DFT results

We ran DFT (r2SCAN) on the (110) surface of RhCo (space group P4mm) (3.7 Å film) and found that its magnetic moment per atom is 1.63 μB per atom.
When a sheet of monoclinic Ta2CrS5Se (space group No. 8) (2 layers) is calculated with DFT-PBEsol, the magnetic moment per atom is 0.22 μB per atom.